Calculated properties

α-PbO2-type germanium(IV) oxide, substitutional gallium on the germanium site (Ga_Ge), optimal growth conditions for forming the defect by r2SCAN with HSE06 band edges (remark: further charges may be stable) -> E_form at the VBM (q = 0) 1.79 eV, E_form at the VBM (q = -1) 3.00 eV
rutile tin(IV) oxide, interstitial magnesium diffusion, charge state +2 by RPA+ on HSE06's orbitals (remark: this method missed its lab check) -> energy barrier to migration along [0 0 1] 0.29 eV
RbBaMnO₄ (space group Pnma, #62), (101)-oriented surface, terminated by 2 O, with Rb beneath, from the bulk band edges by r2SCAN+U -> ionization potential (IP) 4.44 eV
BeₓMn₁₋ₓSe (x = 0.75) (space group F-43m, #216), random solid solution by DFT (r2SCAN) -> formation energy from the elements -0.89 eV per atom
SrCa₂Se₃ (space group P-3m1, #164), substitutional praseodymium on the calcium site (Pr_Ca) by r2SCAN+rVV10 with HSE06 band edges (remark: 4f levels left out) -> charge-state transition level (+/0) referenced to the VBM 2.84 eV, charge-state transition level (+/0) under the CBM 0.12 eV
HP-clinoenstatite magnesium metasilicate, substitutional chlorine on the oxygen site (Cl_O), 8f site at (0.12, 0.27, 0.13) by hybrid DFT (HSE06) -> charge-state transition level (+/−) referenced to the VBM 5.48 eV, charge-state transition level (+/−) under the CBM 1.15 eV
thallous formate (space group Pnna, #52), copper interstitial (Cuᵢ) by r2SCAN with HSE06 band edges (remark: further charges may be stable) -> no-phonon line energy for hole trapping by the defect in charge state -1 3.01 eV, relaxation energy E_rel (hole capture, initial charge -1) 1.32 eV, free-to-bound emission peak (radiative hole capture, initial q = -1) 1.69 eV, FWHM at 300 K of the luminescence from hole capture by a centre of charge -1 0.65 eV
C₆H₈Cl₂O₄Pb₂ (space group P2₁/c, #14), (010)-oriented surface, Cl-terminated, with Pb beneath by r2SCAN+rVV10 -> outward displacement of the outermost Cl atoms relative to the slab centre 0.04 angstrom